[PBEsol on HSE06 geometries] α-Al2O3 (R-3c), Cl on O's site next to Si on Al's site, charge +1, spin 1/2, about C1 symmetry, nucleus: O with 1 Si at 1.72 Å and 3 Al at 1.89 to 2.15 Å, 1.72 Å from the atom with the most spin (remark: this charge is never the stable one): isotropic ¹⁷O hyperfine constant A_iso = -73.2 MHz, ¹⁷O anisotropic HFCC A_aniso (A∥ = A_iso + 2A_aniso) = -6.61 MHz, spin-up minus spin-down electron count in the atom's Voronoi cell = 0.045 electrons
[r2SCAN on HSE06 geometries] baddeleyite-type HfO2, S–vacancy complex (S_O–V_Hf), charge -1, spin 1/2, on the O site with 3 Hf at a mean 2.08 Å, about C1 symmetry, nucleus: O with 3 Hf at 2.06 to 2.11 Å, 3.11 Å from the atom with the most spin (remark: this charge is never the stable one; in a test radical the isotropic part was over 25% off the all-electron value): isotropic ¹⁷O hyperfine constant A_iso = -15.2 MHz, ¹⁷O anisotropic HFCC A_aniso (A∥ = A_iso + 2A_aniso) = -5.51 MHz